Computed values

Crystal	Space group	System	Method	d_min(Fe–Fe) at peak stress (neighbor pairs of the unstrained lattice) [Å]	Longest Fe–Fe bond length at peak stress (bonds as defined in the unstrained crystal) [Å]
elemental iron	No. 229	in shear on (123) along [-1-11], other stresses relaxed	PBEsol	2.38	3.10